DFT results

LAK on r2SCAN geometries predicts that an O atom (bonded to 4 In at 2.07 to 2.32 Å) in amorphous InGaZnO4 of low density (5.53 g/cm³) (defect-free, quenched sample 3) (remark: such values missed their lab check; a learned potential made the glass; the sign means little, as η is near 1) has a ¹⁷O quadrupole coupling constant (C_Q) of 2.22 MHz.

HSE06 on r2SCAN geometries predicts that an O atom (bonded to 1 In and 3 Zn; 2.55 Å from the defect) at an O vacancy holding two H (charge +2; as one H on metal and a hydroxyl; the missing O was bonded to 2 In and 2 Zn; nearest metals Zn at 1.9 Å, In at 2.0 Å, In at 2.3 Å, Zn at 3.0 Å and Zn at 3.5 Å) in amorphous indium-zinc oxide (1:2 In:Zn) (remark: such values missed their lab check; a learned potential made the glass; the sign means little, as η is near 1) has a ¹⁷O quadrupole coupling constant (C_Q) of -2.30 MHz.

LAK on r2SCAN geometries gives an O atom (bonded to 4 Zn; 3.34 Å from the defect) (the higher in coupling of 2 such) at an O vacancy (charge 0; the missing O was bonded to 1 In and 3 Zn; nearest metals Zn at 1.7 Å, Zn at 1.8 Å, In at 2.0 Å, Zn at 2.4 Å and In at 3.3 Å) in amorphous indium-zinc oxide (1:3 In:Zn) (remark: such values missed their lab check; a learned potential made the glass) a ¹⁷O quadrupole coupling constant (C_Q) of 2.09 MHz.

r²SCAN predicts that an O atom (bonded to 2 In, 1 Ga and 1 Zn at 1.89 to 2.15 Å) in a-In–Ga–Zn–O with cation ratio In:Ga:Zn = 2:2:1 (defect-free, melt-quenched sample 5) (remark: such values missed their lab check; a learned potential made the glass) has a ¹⁷O quadrupole coupling constant (C_Q) of -2.63 MHz and a quadrupolar asymmetry parameter η$_{Q}$ of 0.55.

HSE06 on r2SCAN geometries gives an O atom (bonded to 2 In, 1 Ga and 1 Zn; 3.50 Å from the defect) at interstitial H (charge -1; as a hydroxyl; nearest metals In at 2.3 Å, Zn at 2.4 Å, In at 2.6 Å, In at 2.7 Å and In at 3.4 Å) in amorphous In-Ga-Zn oxide (In:Ga:Zn = 4:1:1) (remark: such values missed their lab check; a learned potential made the glass; it may ionize in a larger cell; metals trap two of the electrons, and in HSE06 such forms are almost never as stable as charge +1; includes a lasting rearrangement of the glass) a ¹⁷O quadrupole coupling constant (C_Q) of -2.88 MHz.

r²SCAN predicts that an O atom (bonded to 3 In and 1 Ga at 1.83 to 2.60 Å) (the higher in coupling of 2 such) in amorphous indium-gallium oxide (2:1 In:Ga) (defect-free, melt-quenched sample 2) (remark: such values missed their lab check; a learned potential made the glass) has a ¹⁷O quadrupole coupling constant (C_Q) of -3.42 MHz and a quadrupolar asymmetry parameter η$_{Q}$ of 0.41.

LAK on r2SCAN geometries gives an O atom (bonded to 3 In and 1 Ga at 1.85 to 2.22 Å) in amorphous indium-gallium oxide (3:1 In:Ga) (defect-free, melt-quenched sample 3) (remark: such values missed their lab check; a learned potential made the glass) a ¹⁷O quadrupole coupling constant (C_Q) of 1.83 MHz.

LAK on r2SCAN geometries predicts that an O atom (bonded to 2 In and 1 Ga; 3.65 Å from the defect) at an O vacancy (charge 0; the missing O was bonded to 2 In and 1 Ga; nearest metals In at 1.8 Å, In at 2.3 Å, Ga at 3.0 Å, Ga at 3.1 Å and Ga at 3.3 Å) in amorphous indium-gallium oxide (1:1 In:Ga) (remark: such values missed their lab check; a learned potential made the glass) has a ¹⁷O quadrupole coupling constant (C_Q) of 5.66 MHz.

HSE06 on r2SCAN geometries gives an O atom (bonded to 2 In and 2 Zn; to 2 In and 1 Zn without the defect; 3.08 Å from the defect) at interstitial H (charge +1; as a hydroxyl; nearest metals Zn at 2.5 Å, In at 2.5 Å, Zn at 2.8 Å, In at 2.8 Å and Zn at 2.8 Å) in amorphous In-Ga-Zn oxide (In:Ga:Zn = 1:3:6) (remark: such values missed their lab check; a learned potential made the glass) a ¹⁷O quadrupole coupling constant (C_Q) of -3.66 MHz.

HSE06 on r2SCAN geometries gives an O atom (bonded to 3 In; 2.73 Å from the defect) at an O vacancy holding two H (charge +2; as one H on metal and a hydroxyl; the missing O was bonded to 4 In; nearest metals In at 1.9 Å, In at 2.2 Å, In at 2.3 Å, In at 2.5 Å and In at 3.7 Å) in a-In$_{2}$O$_{3}$ (remark: such values missed their lab check; a learned potential made the glass) a ¹⁷O quadrupole coupling constant (C_Q) of 4.71 MHz.

LAK on r2SCAN geometries gives an O atom (bonded to 4 In at 2.13 to 2.39 Å) in a-In–Ga–Zn–O with cation ratio In:Ga:Zn = 4:2:3 (defect-free, melt-quenched sample 3) (remark: such values missed their lab check; a learned potential made the glass) a ¹⁷O quadrupole coupling constant (C_Q) of 2.98 MHz.

HSE06 on r2SCAN geometries predicts that an O atom (bonded to 2 Ga and 1 Zn; 3.97 Å from the defect) at interstitial H (charge +1; as a hydroxyl; nearest metals Ga at 2.3 Å, Zn at 2.4 Å, Zn at 2.7 Å, Zn at 2.7 Å and Ga at 3.2 Å) in amorphous In-Ga-Zn oxide (In:Ga:Zn = 1:3:2) (remark: such values missed their lab check; a learned potential made the glass) has a ¹⁷O quadrupole coupling constant (C_Q) of 4.71 MHz.